Computed values

When α-PbO (P4/nmm) is calculated with optB88-vdW, the ΔE_f is -1.3 eV atom⁻¹. When it is measured, the formation enthalpy is -219.2 kJ/mol, or -1.136 eV/atom (red form).